Calculated properties

HSE06 predicts that a Ti_i center in 4H-SiC (4H polytype, charge +1, spin 3/2, about C3v symmetry, nucleus: C with 4 Si at 1.88 to 1.89 Å, 5.0 Å from the atom with the most spin, mean of 3 alike) has a ¹³C isotropic hyperfine parameter a_iso of 4.55 MHz, an axial component b of the carbon-13 hyperfine tensor (A∥ = a + 2b) of 0.28 MHz, a N↑ − N↓ in the atom's Voronoi cell of 0.008 electrons, an integrated s spin density inside the atomic PAW sphere of 0.002 electrons and an atomic p spin population ρp (PAW sphere) of 0.003 electrons.
HSE06 predicts that C_O-Mg_Si in α-quartz SiO2 (charge -1, spin 1/2, about C1 symmetry, nucleus: C with 1 O at 1.40 Å, 1 Si at 1.79 Å and 1 Mg at 2.06 Å, part of the defect and with the most spin) has a ¹³C isotropic hyperfine parameter a_iso of 84.8 MHz, an axial component b of the carbon-13 hyperfine tensor (A∥ = a + 2b) of 68.6 MHz, a N↑ − N↓ in the atom's Voronoi cell of 0.753 electrons, an integrated s spin density inside the atomic PAW sphere of 0.025 electrons and an atomic p spin population ρp (PAW sphere) of 0.362 electrons.
PBEsol on HSE06 geometries predicts that a Cl_C center in C (Fd-3m) (charge -2, spin 1/2, about Cs symmetry, nucleus: C with 4 C at 1.54 to 1.56 Å, 2.55 Å from the atom with the most spin, mean of 2 alike) has a ¹³C isotropic hyperfine parameter a_iso of 8.50 MHz, an axial component b of the carbon-13 hyperfine tensor (A∥ = a + 2b) of 0.86 MHz and a N↑ − N↓ in the atom's Voronoi cell of 0.008 electrons.